Computed values

| formula | case | theory | remark | E$_{seg}$ at the most stable site (reference: most stable site in bulk W, negative = bound) [eV] |
|---|---|---|---|---|
| S at the Σ3 (112)[1$\bar{1}$0] symmetric tilt grain boundary (coherent twin) in bcc W | 1.36 solute atoms per nm² | RPBE | the same calculation in r2SCAN missed its lab check | -0.56 |